When FeCoPd2 (F-43m) (on the lattice of FeCoNi2) is calculated with PBE, the calculated energy gap is 0.00 eV.
When VTaC2 (P4/mmm) is calculated with MACE-MPA-0 (machine-learned potential), the enthalpy of formation is -0.55 eV per atom.
We ran HSE06 on a two-dimensional structure of ZrSSe (remark: doubtful) and found that its ionization energy is 6.15 eV.
We ran MACE-MPA-0 (machine-learned potential) on the Fe-Co-Pd-Ni compound Fe7CoPdNi5 (P4mm) and found that its c44 is 104.5 GPa, its Poisson's ratio (Hill) is 0.309, its isotropic aggregate VP is 5.537 km s⁻¹, its transverse sound velocity vt of the polycrystalline aggregate is 2.912 km s⁻¹ and its Debye temperature from elastic constants is 425.5 K.
When wurtzite LiF is calculated with HSE06, the calculated minimum vertical band gap is 10.21 eV. Experimentally, LiF (NaCl structure, Fm-3m) has a band gap of 13.6 eV.
When NbW (Cmmm) (at 6 GPa) is calculated with PBE, the V/N is 16.5 Å³/atom.
When the Nb-W-Mo compound NbWMo2 (Pm) (biaxial ε∥ = +2%, (001) plane) is calculated with PBEsol, the near-Fermi-level density of states (DOS, window half-width ≈ 0.2 eV) is 0.438 states/eV per atom, the strain energy Es is 15.16 meV atom⁻¹ and the mean in-plane stress (negative in compression) is 7.806 GPa.
We ran PET-OMat-S (machine-learned potential) on the lithium vanadium hydride Li4VH4 (I4/m) (remark: not the ground state; doubtful: it relaxed to a cell whose proportions differ from the given one's by over 8%; without LO-TO splitting) and found that its top zone-centre optical mode is 1248 cm⁻¹.